{"compound": "stack of monoclinic HfO2(010) between Pt(111) electrodes", "system": "interface 1", "method": "r2SCAN meta-GGA", "remark": "one small model of the interface", "areal density of Pt-Hf bonds from electrode to oxide [per nm²]": 6.6, "mean length of Pt-Hf bonds from electrode to oxide [Å]": 2.91, "areal density of Pt-O bonds from electrode to oxide [per nm²]": 7.5, "mean length of Pt-O bonds from electrode to oxide [Å]": 2.08}